1. Au1 Sn1 [#166]: MS1 average DOS within approximately ±0.2 eV of the Fermi level 0.414 states/eV per atom, ⟨vF⟩ 13.96 10⁵ m/s, energy relative to the P63/mmc phase 80.11 meV/atom
2. In1 S1 Se1 Ti1 [#160]: optB88-vdW average DOS within approximately ±0.2 eV of the Fermi level 0.595 states/eV per atom, ⟨vF⟩ 3.759 10⁵ m/s
3. Co1 Ni4 Pd1 [#156], +2.4% strain applied along the [11-20] axis: r2SCAN average DOS within approximately ±0.2 eV of the Fermi level 1.154 states/eV per atom, spin polarization ratio near the Fermi energy -73.25 %, highest spin magnetic moment among all atomic sites 2.027 Bohr magnetons, E(ε) − E(0) 4.608 meV/atom, σ (uniaxial, tension positive) 4.935 GPa
4. Pd1 Rh2 Ti3 [#123]: PBEsol average DOS within approximately ±0.2 eV of the Fermi level 1.299 states/eV per atom, spin polarization ratio near the Fermi energy 1.91 %, VRH shear modulus G 48.76 GPa, Young's modulus E in the Hill approximation 135.0 GPa, stiffness matrix element C11 250.7 GPa, stiffness matrix element C12 141.8 GPa